Calculated properties

crystal  symmetry  system  method  result
LaYPd4Al2  P-6m2  -  DFT-PBEsol  lowest optical phonon at the zone centre (negative if imaginary) 65.07 cm⁻¹; resistivity from phonons at 300 K (in the basal plane) 13.62 μΩ cm; resistivity from phonons at 300 K (along c) 33.34 μΩ cm; electron-phonon coupling constant λ 0.298; electrons' mean free path at 300 K 8.841 nm
orthorhombic Ba₂O₅Tl₂  Ima2  +2.4% biaxial strain parallel to (001)  PET-MAD-S 1.6 (machine-learned potential)  lowest optical phonon at the zone centre (negative if imaginary) -176.8 cm⁻¹
monoclinic Mo₂S₄Te₂W  Cm  +2% uniaxial strain parallel to [010]  PET-OMat-S+D3(BJ) (machine-learned potential)  lowest optical phonon at the zone centre (negative if imaginary) 86.31 cm⁻¹
MgZn4Se2Te3  R3m  -  SevenNet-l3i5 (machine-learned potential)  lowest optical phonon at the zone centre (negative if imaginary) 29.30 cm⁻¹